HSE06 predicts that a neutral O-site vacancy (site 1 of 4) in Fe1 O4 P1 in P-1 (36-atom cell) has a theoretical largest energy gap near the Fermi level of 2.593 eV, a theoretical E_gap (HOMO-LUMO) of 2.593 eV, a M_tot per cell of 0.000 Bohr magnetons and a maximum spin magnetic moment on a single atom of 4.112 Bohr magnetons.

HSE06 gives a neutral O-site vacancy (4-fold site) in Hf1 O6 Pt1 Sr2 in C2/m (30-atom cell) a theoretical largest energy gap near the Fermi level of 3.207 eV and a theoretical E_gap (HOMO-LUMO) of 3.207 eV.